First-principles data

the hydroxylated, reconstructed SrO-terminated (001) surface of tetragonal SrTiO3, with OH bridging two Sr and lattice OH, after replacing 6.6 OH per nm² by Br (surface area of 1.21 nm² per cell) was studied in r2SCAN+rVV10 (remark: a rebuilt layer, which a real surface needn't reach; from a provisional projection), where its initial-state average ICOHP of the back bonds to O left unbroken, for surface Ti that gains 1 added Br neighbours equals -4.83 eV and its avg. ICOHP (Ti–O back bonds, intact), after modification, surface Ti bound to 1 added Br equals -4.94 eV.